Calculated properties

compound; space group; functional; computed direct–fundamental quasiparticle gap difference (G₀W₀, electron–hole interaction neglected) [eV]
Sr4As2O; I4/mmm; G0W0 from r2SCAN; 0.06
Rb2PdO2; Immm; G0W0 from r2SCAN; 0.23